DFT results

crystal	symmetry	theory	remark	formation energy [eV per atom]
SnPt2O6	C2/m	SevenNet-0 (machine-learned potential)	doubtful: it includes the strain energy of another functional's geometry	-0.80